First-principles data

non-crystalline Ga-Zn oxide of metal composition Ga:Zn = 1:1, O atom (neighbours Ga at 1.87 Å (which has 4 O), Ga at 1.89 Å (4 O), Ga at 1.91 Å (3 O); 2.98 Å from the defect) at an O vacancy (charge 0; the missing O was bonded to 1 Ga and 2 Zn; nearest metals Ga at 1.4 Å, Zn at 1.5 Å, Zn at 1.8 Å, Ga at 3.3 Å and Ga at 3.4 Å)
functional: LAK on r2SCAN geometries
remark: such values missed their lab check; a learned potential made the glass
¹⁷O NMR quadrupolar coupling parameter C_Q: 5.20 MHz
EFG asymmetry parameter η: 0.13

non-crystalline In-Zn oxide of metal composition In:Zn = 5:1, O atom (bonded to 3 In and 1 Zn at 1.97 to 2.36 Å), defect-free, quenched sample 6
functional: r2SCAN meta-GGA
remark: such values missed their lab check; a learned potential made the glass
¹⁷O NMR quadrupolar coupling parameter C_Q: 4.19 MHz
EFG asymmetry parameter η: 0.61

non-crystalline In-Ga oxide of metal composition In:Ga = 1:1, O atom (bonded to 2 In and 1 Ga; to 1 In and 2 Ga without the defect; 1.95 Å from the defect) at an O vacancy (charge +2; the missing O was bonded to 4 In; nearest metals In at 2.1 Å, In at 2.2 Å, In at 2.2 Å, In at 2.2 Å and Ga at 3.4 Å)
functional: LAK on r2SCAN geometries
remark: such values missed their lab check; a learned potential made the glass
¹⁷O NMR quadrupolar coupling parameter C_Q: 4.56 MHz

amorphous phase of In-Ga-Zn-O with 1:3:6 cation stoichiometry, O atom (neighbours Ga at 1.91 Å (which has 4 O), Zn at 1.92 Å (3 O), Zn at 2.07 Å (4 O), Zn at 2.39 Å (5 O); 2.42 Å from the defect) at an O vacancy holding one H (charge +1; as H on metal; the missing O was bonded to 1 Ga and 3 Zn; nearest metals Ga at 1.7 Å, Zn at 2.0 Å, Zn at 2.1 Å, Zn at 2.6 Å and Zn at 3.4 Å)
functional: HSE06 on r2SCAN geometries
remark: such values missed their lab check; a learned potential made the glass
¹⁷O NMR quadrupolar coupling parameter C_Q: 4.53 MHz
EFG asymmetry parameter η: 0.65

non-crystalline Ga-Zn oxide of metal composition Ga:Zn = 1:5, O atom (bonded to 4 Zn at 1.96 to 2.05 Å) (the lower in coupling of 2 such), defect-free, quenched sample 6
functional: HSE06 on r2SCAN geometries
remark: such values missed their lab check; a learned potential made the glass; the sign means little, as η is near 1
¹⁷O NMR quadrupolar coupling parameter C_Q: -2.13 MHz

amorphous Ga₂O₃, O atom (bonded to 3 Ga at 1.86 to 1.93 Å), defect-free, quenched sample 8
functional: r2SCAN meta-GGA
remark: such values missed their lab check; a learned potential made the glass
¹⁷O NMR quadrupolar coupling parameter C_Q: 6.12 MHz
EFG asymmetry parameter η: 0.58

amorphous phase of In-Ga-Zn-O with 3:1:1 cation stoichiometry, O atom (bonded to 2 In and 1 Zn at 1.93 to 2.08 Å), defect-free, quenched sample 7
functional: HSE06 on r2SCAN geometries
remark: such values missed their lab check; a learned potential made the glass
¹⁷O NMR quadrupolar coupling parameter C_Q: 5.02 MHz

non-crystalline In-Ga oxide of metal composition In:Ga = 1:5, O atom (bonded to 1 In and 2 Ga; to 2 In and 2 Ga without the defect; 3.75 Å from the defect) at an O vacancy holding one H (charge +1; as H on metal; the missing O was bonded to 1 In and 2 Ga; nearest metals Ga at 1.8 Å, In at 2.3 Å, Ga at 3.0 Å, Ga at 3.6 Å and Ga at 3.7 Å)
functional: LAK on r2SCAN geometries
remark: such values missed their lab check; a learned potential made the glass; includes a lasting rearrangement of the glass
¹⁷O NMR quadrupolar coupling parameter C_Q: 4.53 MHz

amorphous phase of In-Ga-Zn-O with 10:1:1 cation stoichiometry, O atom (bonded to 2 In and 2 Zn at 2.01 to 2.19 Å), defect-free, quenched sample 5
functional: r2SCAN meta-GGA
remark: such values missed their lab check; a learned potential made the glass
¹⁷O NMR quadrupolar coupling parameter C_Q: -3.29 MHz
EFG asymmetry parameter η: 0.89

non-crystalline In-Zn oxide of metal composition In:Zn = 1:2, O atom (bonded to 2 In and 2 Zn; 3.38 Å from the defect) at an O vacancy with one H 2.5 Å away (charge -1; as H on metal; the missing O was bonded to 1 In and 3 Zn; the metals nearest to the vacant site are In at 1.6 Å, Zn at 1.8 Å, Zn at 1.8 Å, Zn at 2.1 Å and In at 3.4 Å)
functional: LAK on r2SCAN geometries
remark: such values missed their lab check; a learned potential made the glass; it may ionize in a larger cell; metals trap two of the electrons, and in HSE06 such forms are almost never as stable as charge +1
¹⁷O NMR quadrupolar coupling parameter C_Q: -3.23 MHz

amorphous In-Ga-Zn oxide (In:Ga:Zn = 1:4:1), O atom (bonded to 1 In and 2 Ga; 3.38 Å from the defect) at an O vacancy (charge +2; the missing O was bonded to 3 Ga; nearest metals Ga at 1.7 Å, Ga at 2.3 Å, Ga at 2.3 Å, Ga at 3.4 Å and Ga at 3.6 Å)
functional: HSE06 on r2SCAN geometries
remark: such values missed their lab check; a learned potential made the glass; the sign means little, as η is near 1
¹⁷O NMR quadrupolar coupling parameter C_Q: -3.19 MHz

non-crystalline In-Zn oxide of metal composition In:Zn = 1:5, O atom (bonded to 4 Zn; 3.59 Å from the defect) at interstitial H (charge +1; as a hydroxyl; nearest metals Zn at 2.4 Å, Zn at 2.6 Å, Zn at 2.6 Å, Zn at 2.8 Å and Zn at 2.9 Å)
functional: HSE06 on r2SCAN geometries
remark: such values missed their lab check; a learned potential made the glass; includes a lasting rearrangement of the glass
¹⁷O NMR quadrupolar coupling parameter C_Q: -2.11 MHz

amorphous In-Ga-Zn oxide (In:Ga:Zn = 3:2:1), O atom (bonded to 1 In, 1 Ga and 2 Zn; 3.32 Å from the defect) at an O vacancy holding two H (charge +2; as one H on metal and a hydroxyl; the missing O was bonded to 2 In, 1 Ga and 1 Zn; nearest metals Zn at 1.8 Å, Ga at 1.9 Å, In at 2.8 Å, In at 2.8 Å and In at 3.2 Å)
functional: HSE06 on r2SCAN geometries
remark: such values missed their lab check; a learned potential made the glass; the sign means little, as η is near 1
¹⁷O NMR quadrupolar coupling parameter C_Q: -2.01 MHz

non-crystalline In-Ga oxide of metal composition In:Ga = 1:2, O atom (bonded to 1 In and 2 Ga; 2.24 Å from the defect) at an O vacancy holding one H (charge -1; as H on metal; the missing O was bonded to 3 Ga; nearest metals Ga at 1.6 Å, In at 2.2 Å, Ga at 2.3 Å, Ga at 2.9 Å and Ga at 3.4 Å)
functional: LAK on r2SCAN geometries
remark: such values missed their lab check; a learned potential made the glass; metals trap two of the electrons, and in HSE06 such forms are almost never as stable as charge +1
¹⁷O NMR quadrupolar coupling parameter C_Q: 6.20 MHz

non-crystalline In-Zn oxide of metal composition In:Zn = 2:1, O atom (bonded to 3 In and 1 Zn; 3.07 Å from the defect) at interstitial H (charge -1; as a hydroxyl; nearest metals Zn at 2.4 Å, In at 2.8 Å, In at 2.9 Å, In at 3.0 Å and In at 3.1 Å)
functional: r2SCAN meta-GGA
remark: such values missed their lab check; a learned potential made the glass; metals trap two of the electrons, and in HSE06 such forms are almost never as stable as charge +1
¹⁷O NMR quadrupolar coupling parameter C_Q: 2.06 MHz
EFG asymmetry parameter η: 0.32

amorphous In-Ga-Zn oxide (In:Ga:Zn = 4:2:3), O atom (bonded to 1 In and 2 Zn; to 2 In and 2 Zn without the defect; 2.51 Å from the defect) at an O vacancy with one H 2.7 Å away (charge -1; as H on metal; the missing O was bonded to 1 In, 1 Ga and 1 Zn; the metals nearest to the vacant site are Zn at 1.8 Å, In at 1.8 Å, In at 2.8 Å, In at 2.9 Å and Ga at 3.1 Å)
functional: r2SCAN meta-GGA
remark: such values missed their lab check; a learned potential made the glass; metals trap two of the electrons, and in HSE06 such forms are almost never as stable as charge +1
¹⁷O NMR quadrupolar coupling parameter C_Q: -3.26 MHz
EFG asymmetry parameter η: 0.82